DFT results

Q: What does r2SCAN give for a neutral N vacancy in Mo6NiZn3N2 in P21?
A: The net moment change per monovacancy (ΔM$_{vac}$) is 0.00 μB.

Task: estimate the r2SCAN+rVV10 result for a neutral Se vacancy in Sr3MgZnAs2Se2 in R3m.
Answer: net moment change per monovacancy (ΔM$_{vac}$) 0.00 μB

Q: What does r2SCAN give for a neutral vacancy on the C sublattice in TaHfC$_2$ in #227?
A: The net moment change per monovacancy (ΔM$_{vac}$) is 0.00 μB.

Task: estimate the r2SCAN result for a neutral N vacancy in ScAl2N3 in Immm.
Answer: net moment change per monovacancy (ΔM$_{vac}$) 0.00 μB